Simulation summary

With DFT (PBEsol), we obtain for Sc2Rh4CdAl in P4/mmm (on the lattice of Sc2Rh4TlAl) a stiffness matrix element C33 of 234.5 GPa, a stiffness matrix element C44 of 82.12 GPa, a VRH Poisson's ratio of 0.297, a speed of sound (longitudinal, polycrystalline) of 5.451 km s⁻¹, an aggregate shear-wave velocity VS of 2.928 km s⁻¹ and an elastic Debye temperature θD of 390.3 K.
With PET-OMat-S (machine-learned potential), we obtain for monoclinic Mg1 Ni1 Pd1 Si2 Sr1 in P2/m an atomic volume of 18.7 Å3/atom.
Measurements on unstrained Bi2Te3 (R-3m) find a smallest direct gap of 0.18 eV and a hole mass of 0.21 m_e (300 K). Calculations on rhombohedral bismuth(III) telluride (uniaxial [0001] strain of +0.8%) with HSE06+D3 yield a computed Eg^dir of 0.874 eV, a harmonic mean of the directional hole effective masses of 0.189 mₑ, a strain energy of 0.225 meV/atom and a longitudinal stress in uniaxial tension (+) or compression (−) of 0.217 GPa.
Calculations on monoclinic Co2 Ir3 W1 in C2/m (uniaxial [001] strain of -0.75%) with DFT (PBEsol) (remark: doubtful) yield a magnetic moment per atom of 0.36 μ_B/atom.
With HSE06+D3, we obtain for orthorhombic ordered ZrNBr0.25Cl0.25I0.5 in Fmm2 an atomic volume of 22.9 Å3/atom.
Calculations on CaLa2O4 in Fd-3m with DFT-LDA yield an E_f of -3.50 eV/atom.
With DFT-LDA, we obtain for orthorhombic Se1 Sn1 Te1 Zn1 in Amm2 a lowest ω_opt(Γ) (< 0 if imaginary) of -87.63 cm^-1.
With DFT (r2SCAN), we obtain for rhombohedral Cu1 Ga1 Se1 Te1 in R3m an average DOS within approximately ±0.2 eV of the Fermi level of 0.257 states/eV per atom.
Calculations on monoclinic S1 Sb2 Te2 in P2/m with HSE06+D3 yield an energy at which optical absorption first reaches 10 per micrometre of 1.175 eV, an optical reflectance for 589 nm light of 56.75 %, an index of refraction at 589 nm of 5.259, an imaginary part of the refractive index at 589 nm of 3.076, an index of refraction at 193 nm of 1.135 and an imaginary part of the refractive index at 193 nm of 1.785.
Calculations on tetragonal Fe2 Rh1 Zr3 in P4/mmm with DFT (PBEsol) yield a magnetic moment per atom of 0.15 μ_B/atom.
With OFR2, we obtain for W in Pm-3n (+2% uniaxial strain along [111]) (remark: doubtful: the average over energy may be far from the value at the Fermi level itself, and can even change the other way) an average DOS within approximately ±0.2 eV of the Fermi level of 0.357 states/eV per atom.
With DFT (r2SCAN), we obtain for orthorhombic Be1 Cu2 Ge1 S4 in Aem2 (remark: doubtful) a harmonic mean of the directional hole effective masses of 0.833 mₑ.
With DFT (PBEsol), we obtain for tetragonal Ba9 Ge4 O1 in I4/m (uniaxial [001] strain of +1.5%) an atomic volume of 35.1 Å3/atom.
Calculations on monoclinic H2 Na2 Te1 in C2/c with GW (G0W0 from r2SCAN) yield a computed band-gap energy of 4.70 eV.
Calculations on tetragonal Bi2 Cd1 Sn2 in I4/mmm with DFT (PBEsol) yield an average DOS within approximately ±0.2 eV of the Fermi level of 0.508 states/eV per atom.
Calculations on cubic H6 Rb2 Si1 in Fm-3m (lattice parameters set to Cs2SiH6 values) with hybrid DFT (HSE06) yield a bulk modulus of 9 GPa.